Crystal  Space group  Theory  Fermi-level density of states [per eV per atom]
VCuSb  I4/mmm  DFT (r2SCAN)  0.50
Cu₂NiInS₄  I4̄2m  DFT (r2SCAN)  0.24